r2SCAN ΔSCF on r2SCAN+rVV10 geometries gives a C atom (in C2H5; bonded to 2 H and C, and to 3 Ru of the surface; one of 2 alike) of the adsorbed product of the step ZnEt* → Zn* + Et* (earlier: ZnEt2 dissociates at its bond to Et) on adsorbate-free Ru(0001) (coverage 0.99 per nm²) (remark: not checked against measurements; the product may have lower forms) a core-level C 1s binding-energy shift (relative to C bonded to 3 H and C in gaseous ZnEt2, after adding the adsorbate-free surface's work function) of -0.89 eV, an initial-state part of the C 1s shift (relative to C bonded to 3 H and C in gaseous ZnEt2, after adding the adsorbate-free surface's work function) of 2.85 eV and a final-state (screening) part of the C 1s shift (relative to C bonded to 3 H and C in gaseous ZnEt2, after adding the adsorbate-free surface's work function) of -3.74 eV. ωB97X-D3(BJ) predicts that gaseous Ru(CO)(NH3) (name: ammine(carbonyl)ruthenium) has a Hirshfeld charge on the Ru atom of 0.06 e, a Hirshfeld charge on the carbonyl ligand of -0.27 e, a Hirshfeld charge on the ammine ligand of 0.22 e, a Hirshfeld spin population on the Ru atom of 1.97, a Hirshfeld spin population on the carbonyl ligand of 0.00 and a Hirshfeld spin population on the ammine ligand of 0.04. HSE06 on r2SCAN geometries gives an O atom (neighbours Ga at 1.84 Å (which has 4 O), Zn at 1.89 Å (4 O), Zn at 1.89 Å (4 O); 2.3 Å from the defect) at an O vacancy holding one H (charge -1; as H on metal; the missing O was bonded to 1 In, 1 Ga and 2 Zn; nearest metals Ga at 1.7 Å, Zn at 2.0 Å, Zn at 2.4 Å, In at 3.1 Å and Ga at 3.2 Å) in a-InGaZnO4 (remark: such values missed their lab check; a learned potential made the glass; it may ionize in a larger cell; metals trap two of the electrons, and in HSE06 such forms are almost never as stable as charge +1; the sign means little, as η is near 1) a quadrupole coupling C_Q of ¹⁷O of 3.92 MHz and a field-gradient asymmetry η of 0.99. scalar-relativistic MP2 predicts that an isolated pair of neutral Ni and Se atoms (lowest electronic state found, spin-unrestricted) (remark: unlike r2SCAN's) has a net number of unpaired spins (1.4 Å apart) of 0.00, a net number of unpaired spins (1.5 Å apart) of 0.00 and a net number of unpaired spins (1.6 Å apart) of 0.00.